BiIn4Sb3O16 in P-1, carriers: electrons by HSE → minimum direct CB1–CB2 splitting near the CBM (HSE06, up to 5 eV) 2.82 eV
Al2O3(01-12) [R-3c] deposited on SiO2(001) [I-42d] by r2SCAN+rVV10 → smallest cross-interface atomic separation 1.68 Å, dipole potential step across the interface -2.17 eV
GaS(0001) [P6_3/mmc]/LiC(112) [Immm] stack, coincidence cell 4 by r2SCAN+rVV10 with HSE06 band edges → valence band offset (GaS relative to LiC) 0.641 eV, conduction band offset (GaS relative to LiC) -1.72 eV
LiCl(100) [Fm-3m]/HfSe3(001) [P2_1/m] stack by r2SCAN+rVV10 with HSE06 band edges → valence band offset (LiCl relative to HfSe3) -2.01 eV, conduction band offset (LiCl relative to HfSe3) 5.05 eV